First-principles data

1. zinc-blende SiGe, (110)-oriented surface, hydrogen-terminated film, 4.0 Å thick: HSE06 hybrid DFT computed band gap 2.97 eV; vs lab value: Si0.5Ge0.5 (alloy, amorphous): optical gap = 1.43 eV (film, hydrogenated a-Si,Ge:H, about 50 at.% Ge, magnetron sputtered, Tauc plot)
2. Al₂AgNi (R3̄m), (112̄0)-oriented surface, 8.4 Å thick layer: WC computed band gap 0.00 eV
3. AgCuBr2 (R3m), (11-20) surface, 8.4 Å film: HSEsol computed band gap 2.40 eV
4. fluorite CdF2 (Fm-3m): HSE06@PBE computed band gap 4.93 eV; vs lab value: band gap = 8.0 eV (approximate value)
5. Li₃Cl₂I (I4/mmm): DFT-LDA computed band gap 4.32 eV
6. Li₃PSe₂S₂ (Fmm2): DFT-LDA computed band gap 2.21 eV
7. α-GaGeTe, two-dimensional crystal, thickness 1 layer: DFT-LDA computed band gap 1.03 eV
8. HfO₂, (100) slab, about 10 Å thick, with selenium in place of the outermost oxygen: HSE06@PBE computed band gap 1.82 eV
9. Ge₅STe₄ (Cm), (010)-oriented surface, 6.1 Å thick layer: HSE06@PBE computed band gap 0.81 eV
10. Mg₂SrN₂ (P3̄m1): DFT (PBE) computed band gap 1.73 eV
11. CuPt-ordered AlGaAs2 (R3m), (11-20) surface, 6.0 Å film: HSE06@PBE computed band gap 0.82 eV
12. WTeMoO₉ (P3m1): DFT (PBEsol) computed band gap 1.34 eV